DFT results

AM05 predicts that the NaAlSi(100) surface (P4/nmm, no. 129) (film thickness 8.1 Å) has a VBM depth below vacuum of 3.04 eV.